First-principles data

DFT-r2SCAN predicts that a neutral Ba interstitial in Ba3Sc2O7 (I4/mmm) (24-atom cell) has an electronic density of states near the Fermi level (within about 0.4 eV) of 0.794 states/eV per atom.

DFT-HSE06 gives the V(Ta)⁰ defect (site 2 of 2) in TaNbC2 (P-1) (32-atom cell, from the pure elements) (remark: doubtful: it includes the strain energy of another functional's geometry) a formation energy E_f of 5.09 eV.